First-principles data

Task: estimate the optB88-vdW result for elemental bromine (Br) (I4/mmm, tetragonal).
Answer: density of states within about 0.2 eV of the Fermi level 0.498 states/eV per atom and mean Fermi velocity 11.27 10⁵ m/s